{"compound": "Zn8AuNi2", "space_group": "C2/m", "method": "r2SCAN", "mean Bader basin volume (Ni) [Å³]": 12.8, "mean Bader basin volume (Au) [Å³]": 20.8, "mean Bader basin volume (Zn) [Å³]": 12.6}
{"compound": "Ni5SbSe2", "space_group": "I4/mmm", "method": "r2SCAN+rVV10", "mean Bader basin volume (Ni) [Å³]": 11.5, "mean Bader basin volume (Sb) [Å³]": 16.0, "mean Bader basin volume (Se) [Å³]": 24.1}
{"compound": "PtCoMo3N", "space_group": "P2_13", "method": "r2SCAN", "mean Bader basin volume (Mo) [Å³]": 12.9, "mean Bader basin volume (Co) [Å³]": 11.2, "mean Bader basin volume (Pt) [Å³]": 18.4, "mean Bader basin volume (N) [Å³]": 8.5}
{"compound": "SnPd8Te2", "space_group": "Cm", "method": "r2SCAN", "mean Bader basin volume (Pd) [Å³]": 16.9, "mean Bader basin volume (Sn) [Å³]": 16.5, "mean Bader basin volume (Te) [Å³]": 19.1}
{"compound": "SrHfV2O8", "space_group": "C2/m", "method": "r2SCAN", "mean Bader basin volume (Sr) [Å³]": 18.1, "mean Bader basin volume (Hf) [Å³]": 10.0, "mean Bader basin volume (V) [Å³]": 7.7, "mean Bader basin volume (O) [Å³]": 17.3}
{"compound": "SnTi2P", "space_group": "R3m", "method": "r2SCAN", "mean Bader basin volume (Ti) [Å³]": 11.3, "mean Bader basin volume (Sn) [Å³]": 28.2, "mean Bader basin volume (P) [Å³]": 21.1}
{"compound": "ZnCo2C", "space_group": "R-3m", "method": "r2SCAN", "mean Bader basin volume (Co) [Å³]": 9.8, "mean Bader basin volume (Zn) [Å³]": 13.4, "mean Bader basin volume (C) [Å³]": 7.6}
{"compound": "CeTlNa2I6", "space_group": "R3", "method": "r2SCAN+U", "mean Bader basin volume (Na) [Å³]": 10.6, "mean Bader basin volume (Tl) [Å³]": 34.6, "mean Bader basin volume (Ce) [Å³]": 22.8, "mean Bader basin volume (I) [Å³]": 57.0}
{"compound": "FeK2GeTe4", "space_group": "I-42m", "method": "r2SCAN+rVV10", "mean Bader basin volume (K) [Å³]": 21.2, "mean Bader basin volume (Fe) [Å³]": 16.0, "mean Bader basin volume (Ge) [Å³]": 20.1, "mean Bader basin volume (Te) [Å³]": 43.6}
{"compound": "InPd2Tm2", "space_group": "P4/mbm", "method": "r2SCAN", "mean Bader basin volume (Tm) [Å³]": 15.5, "mean Bader basin volume (Pd) [Å³]": 23.8, "mean Bader basin volume (In) [Å³]": 26.3}
{"compound": "Ga4PdIrSr2", "space_group": "Amm2", "method": "r2SCAN", "mean Bader basin volume (Sr) [Å³]": 19.7, "mean Bader basin volume (Ir) [Å³]": 26.2, "mean Bader basin volume (Pd) [Å³]": 23.3, "mean Bader basin volume (Ga) [Å³]": 21.0}
{"compound": "AcPb2KCl8", "space_group": "Pmmm", "method": "r2SCAN+rVV10", "mean Bader basin volume (K) [Å³]": 19.7, "mean Bader basin volume (Pb) [Å³]": 24.0, "mean Bader basin volume (Ac) [Å³]": 23.8, "mean Bader basin volume (Cl) [Å³]": 30.9}